Q: What does DFT-r2SCAN give for Cu substituting for Ti at the unstable stacking fault for 1/3[-12-10] slip on (10-10) in titanium (P6_3/mmc) (remark: this method probably overstates the magnetism)?
A: The distance from Cu to its nearest atom (on the site nearest the fault plane) is 2.584 Å and the distance from Cu to its nearest atom (far from the fault) is 2.81 Å.